| formula | space group | case | functional | remark | defect relaxation volume [Å3] |
|---|---|---|---|---|---|
| Ni2Al3 | P-3m1, no. 164 | Br interstitial defect, most stable, Br-for-Ni kick-out, Br surrounded by 7 Al, host Ni relaxed off lattice sites | DFT-r2SCAN | rough, from a coarse k-mesh | 20.4 |